[LDA] CrGe2S3 in No. 71, +2.4% uniaxial strain along [001]: magnetic moment = 0.67 μ_B/atom